First-principles data

crystal, system, method, remark, result
solid V(NMe2)4, "molecular crystal, SG P1̄, 4 f.u./primitive cell", r2SCAN-D4//rev-vdW-DF2, "the same calculation in rev-vdW-DF2 missed its lab check on differences between like compounds; melting and decomposition are ignored; this method overstates metal-organics' vapor pressures, on average over tenfold", log10 of the vapor pressure in Pa (0 °C) 1.5; log10 of the vapor pressure in Pa (25 °C) 2.8; log10 of the vapor pressure in Pa (50 °C) 3.8; log10 of the vapor pressure in Pa (100 °C) 5.5; sublimation temperature at a vapor pressure of 1 Torr 285 K
solid C3H9B3Cl3N3 (SMILES CN1B(Cl)N(C)B(Cl)N(C)B1Cl), "molecular crystal, SG P1̄, 4 f.u./primitive cell", r2SCAN-D4//rev-vdW-DF2, the same calculation in rev-vdW-DF2 missed its lab check on differences between like compounds; melting and decomposition are ignored, log10 of the vapor pressure in Pa (25 °C) 0.7; log10 of the vapor pressure in Pa (50 °C) 1.9; log10 of the vapor pressure in Pa (100 °C) 3.7; log10 of the vapor pressure in Pa (150 °C) 5.1; sublimation temperature at a vapor pressure of 1 Torr 329 K
HfI₄ in solid form, "chain polymer in C2/c, Z(primitive) = 4", r2SCAN-D4//rev-vdW-DF2, the same calculation in rev-vdW-DF2 missed its lab check on differences between like compounds; melting and decomposition are ignored; the crystal's vibrations may need more k-points, log10 of the vapor pressure in Pa (25 °C) 0.5; log10 of the vapor pressure in Pa (150 °C) 4.8; log10 of the vapor pressure in Pa (200 °C) 5.8; log10 of the vapor pressure in Pa (250 °C) 6.7; sublimation temperature at a vapor pressure of 1 Torr 335 K
solid Al(C5H7O3)3 (C5H7O3 has SMILES COC(=O)C=C(C)[O-]), "molecular crystal, SG P1̄, 2 f.u./primitive cell", r2SCAN+rVV10//rev-vdW-DF2, the same calculation in rev-vdW-DF2 missed its lab check on differences between like compounds; melting and decomposition are ignored; a very soft mode may overstate the entropy and pressure, log10 of the vapor pressure in Pa (25 °C) -4.8; log10 of the vapor pressure in Pa (75 °C) -1.1; log10 of the vapor pressure in Pa (125 °C) 1.6; log10 of the vapor pressure in Pa (175 °C) 3.7; sublimation temperature at a vapor pressure of 1 Torr 410 K
solid Hf2(C6H18N4Si)2(NMe2)4 (C6H18N4Si has SMILES CN(C)[Si]([N-2])(N(C)C)N(C)C), "molecular crystal, SG P21/c, 2 f.u./primitive cell", PBE0-D4//rev-vdW-DF2, "the same calculation in rev-vdW-DF2 missed its lab check on differences between like compounds; melting and decomposition are ignored; this method overstates metal-organics' vapor pressures, on average over tenfold", log10 of the vapor pressure in Pa (25 °C) -4.2; log10 of the vapor pressure in Pa (175 °C) 4.2; log10 of the vapor pressure in Pa (225 °C) 5.8; log10 of the vapor pressure in Pa (275 °C) 7.2; sublimation temperature at a vapor pressure of 1 Torr 399 K
solid Ti(C5H5)2(CH3Se)2 (CH3Se has SMILES C[Se-]), "crystal of discrete molecules, P41212, 4 f.u. per primitive cell", PBE0-D4//rev-vdW-DF2, "the same calculation in rev-vdW-DF2 missed its lab check on differences between like compounds; melting and decomposition are ignored; this method overstates metal-organics' vapor pressures, on average over tenfold", log10 of the vapor pressure in Pa (25 °C) -3.6; log10 of the vapor pressure in Pa (150 °C) 2.0; log10 of the vapor pressure in Pa (200 °C) 3.5; log10 of the vapor pressure in Pa (250 °C) 4.6; sublimation temperature at a vapor pressure of 1 Torr 426 K
solid C12H28GeO4 (SMILES CC(C)[O][Ge]([O]C(C)C)([O]C(C)C)[O]C(C)C), "molecular crystal, SG I41/a, 2 f.u./primitive cell", r2SCAN+rVV10//rev-vdW-DF2, the same calculation in rev-vdW-DF2 missed its lab check on differences between like compounds; melting and decomposition are ignored, log10 of the vapor pressure in Pa (0 °C) -1.3; log10 of the vapor pressure in Pa (25 °C) 0.4; log10 of the vapor pressure in Pa (50 °C) 1.8; log10 of the vapor pressure in Pa (100 °C) 4.0; sublimation temperature at a vapor pressure of 1 Torr 330 K
solid Hf(C8H13O3)4 (C8H13O3 has SMILES CC([O-])=CC(=O)OC(C)(C)C), "molecular crystal, space group I41/a, Z = 2 in the primitive cell, hypothetical structure based on the Zr analogue", r2SCAN-D4//rev-vdW-DF2, "the same calculation in rev-vdW-DF2 missed its lab check on differences between like compounds; melting and decomposition are ignored; this method overstates metal-organics' vapor pressures, on average over tenfold; a very soft mode may overstate the entropy and pressure", log10 of the vapor pressure in Pa (25 °C) -8.0; log10 of the vapor pressure in Pa (200 °C) 2.9; log10 of the vapor pressure in Pa (250 °C) 4.7; log10 of the vapor pressure in Pa (300 °C) 6.2; sublimation temperature at a vapor pressure of 1 Torr 453 K